{"compound": "K2LuTe2Cl", "space_group": "P63/mmc", "method": "DD-r2SCANH with spin-orbit coupling", "excess of the least direct gap over the band gap by DD-r2SCANH [eV]": 0.83}
{"compound": "tetragonal UK3O2F5", "space_group": "I41/a", "method": "DD-r2SCANH with spin-orbit coupling", "excess of the least direct gap over the band gap by DD-r2SCANH [eV]": 0.00}
{"compound": "orthorhombic HB3O4", "space_group": "I212121", "method": "DD-r2SCANH", "excess of the least direct gap over the band gap by DD-r2SCANH [eV]": 0.00}
{"compound": "rhombohedral LaRbS2", "space_group": "R-3m", "method": "DD-r2SCANH with spin-orbit coupling", "excess of the least direct gap over the band gap by DD-r2SCANH [eV]": 0.26}
{"compound": "CsLuS2", "space_group": "R-3m", "method": "DD-r2SCANH with spin-orbit coupling", "excess of the least direct gap over the band gap by DD-r2SCANH [eV]": 0.79}
{"compound": "orthorhombic HfCu2Tl2Te4", "space_group": "C222", "method": "DD-r2SCANH with spin-orbit coupling", "excess of the least direct gap over the band gap by DD-r2SCANH [eV]": 0.29}
{"compound": "tetragonal BeK2C4", "space_group": "I-42d", "method": "DD-r2SCANH", "excess of the least direct gap over the band gap by DD-r2SCANH [eV]": 0.00}
{"compound": "KF3", "space_group": "R-3m", "method": "DD-r2SCANH", "excess of the least direct gap over the band gap by DD-r2SCANH [eV]": 0.00}
{"compound": "CuAu2TaSe4", "space_group": "P-42m", "method": "DD-r2SCANH with spin-orbit coupling", "excess of the least direct gap over the band gap by DD-r2SCANH [eV]": 0.42}
{"compound": "monoclinic YLuCl6", "space_group": "Cc", "method": "DD-r2SCANH with spin-orbit coupling", "excess of the least direct gap over the band gap by DD-r2SCANH [eV]": 0.18}
{"compound": "Hg3Te2Br2", "space_group": "I213", "method": "DD-r2SCANH with spin-orbit coupling", "excess of the least direct gap over the band gap by DD-r2SCANH [eV]": 0.02}
{"compound": "CsGaCl4", "space_group": "I41/a", "method": "DD-r2SCANH with spin-orbit coupling", "excess of the least direct gap over the band gap by DD-r2SCANH [eV]": 0.02}